Simulation summary

Formula  Symmetry  System  Theory  Remark  Result
C14 Co2Ta  -  substitutional manganese on the cobalt site (Mn_Co) (site 1 of 2), 1/24 substitution  PET-OMat-S (machine-learned potential)  -  energy of substitution -0.21 eV
SrAu2Zn2  I4/mmm  -  HSE06  doubtful: it includes the strain energy of another functional's geometry  formation enthalpy -0.49 eV/atom
MoPAs  Cmc21, #36  (010) face, 22.9 Å thick film  r²SCAN  -  surface energy σ 1.07 J m⁻²
In3GaZn8La3  P1, #1  dopants on mutually distant sites  r²SCAN+SOC  -  density of states within about 0.4 eV of the Fermi energy 0.386 states/eV per atom
CdKFr2F6  I4/m, #87  substitutional sulfur on the fluorine site (S_F) (site 1 of 2), 1/18 substitution  r²SCAN  doubtful: the average over energy may be far from the value at the Fermi level itself, and can even change the other way  density of states within about 0.4 eV of the Fermi energy 0.582 states/eV per atom
SnAg  I4/m, #87  (100) face, 15.9 Å thick film  LDA  -  density of states within about 0.2 eV of the Fermi energy 0.408 states/eV per atom
ReBe2  -  slab cut parallel to the (10-10) plane, thickness ≈ 11 Å, Hf substituted for the outermost Be  HSE06  -  calculated band gap 0.00 eV
CdIn2S2Se2  C2  neutral Cd vacancy, 35-atom cell  r²SCAN+D3(BJ)  -  total spin magnetic moment of the cell 2 μB; largest atomic spin magnetic moment 0.400 μB
Zr2Y2O7  C2/m, #12  (010) face, 14.1 Å thick film  PBEsol  -  ionization potential 5.74 eV
RhCo5Mo2  Amm2, #38  -  PBEsol+DMFT  -  largest long-lived d-shell local moment in the paramagnetic state 0.292 μB; largest instantaneous d-electron local moment 1.773 μB; quasiparticle mass renormalisation 1.530
AlGa2PAs2  C2, #5  neutral arsenic vacancy (V_As) (site 3 of 4), 48-atom supercell  r²SCAN  -  calculated widest gap in the density of states around EF 0.614 eV; calculated electronic gap between occupied and empty levels 0.366 eV
NiSe5SF2  P1, #1  -  r²SCAN+rVV10  -  effective mass of electrons 1.09 mₑ